{"compound": "Ag2Al2Mg6PdPtY6", "space_group": "P-6", "method": "hybrid DFT (HSE06)", "remark": "doubtful: it includes the strain energy of another functional's geometry", "excess enthalpy over a mechanical mixture of P-6 Mg3Y3PtAgAl and P-6 Mg3Y3PdAgAl [meV atom⁻¹]": -0.822}